| Crystal | Symmetry | Case | Theory | Density of states within about 0.4 eV of the Fermi level [states/eV per atom] |
|---|---|---|---|---|
| tetragonal Sc₂HfGa₅ | I4mm | Ga_{Hf}[0] defect, 64-atom host supercell | HSEsol | 0.357 |
| monoclinic La₂Ir₂Cu | C2/m | - | vdW-DF2 | 0.608 |
| SnPt7Al4 | Cm | far pair | r²SCAN | 0.329 |
| Ta5Si3 | Fmmm | Cd substituting for Si (10-fold site), 1 in 12 | HSE03 | 0.270 |